Hf2S3O in No. 4, biaxially strained by -0.8% in the (100) plane; PET-MAD-S 1.6 (machine-learned potential); elastic strain energy 1.136 meV per atom; mean in-plane stress (negative in compression) -1.230 GPa